First-principles data

## La5As4Bi(11-20) surface (R-3m), d_slab = 8.7 Å
r²SCAN results
E_vac − E_CBM: 3.2 eV

## 1T-PdTe2
r²SCAN results
unit-cell edge length a: 4.072 Å
unit-cell parameter c: 5.222 Å
measured: a = 4.037, c = 5.132 Å (merenskyite)

## Hg4CdSSe4(100) surface (I-4m2), d_slab = 4.3 Å
vdW-DF2 results
calculated E_gap: 1.0 eV

## BiLaO4, (001)-oriented slab, ≈10-Å-thick layer with the outermost O substituted by Se, indices in the ordered crystal's lattice basis
HLE16 results
ionization potential (IP): 6.9 eV

## Zn6La2Ge3 (P-62m), Al on the Zn site (7-fold site), 1 out of 18
GGA-PBEsol results
energy of substitution: 0.2 eV

## Mn2TaTi3(101) surface (P4/mmm), d_slab = 11.3 Å
r2SCAN+rVV10 results
remark: doubtful: it includes the strain energy of another functional's geometry
E_surf: 2.2 J m-2

## NbCuTe2 (P21/m), (001) surface, 20.6 Å film
MS-B86bl results
workfunction: 4.0 eV

## D019 SnTi3
vdW-DF-C09 results
density of states within about 0.4 eV of the Fermi energy: 1.227 states/eV per atom

## Fe2LaC2 (Fddd)
PET-OMat-S (machine-learned potential) results
bulk modulus K: 194 GPa

## Ca3SrBa4 (P4/mmm), Zr on the Sr site, 1 out of 4
GGA-PBEsol results
density of states within about 0.4 eV of the Fermi energy: 1.561 states/eV per atom

## Ge2Sb2Se5 (Cm)
r²SCAN results
average volume per atom: 27 Å^3/atom

## Al4CuNi2 (R-3m)
MACE-MPA-0 (machine-learned potential) results
bulk modulus K: 134 GPa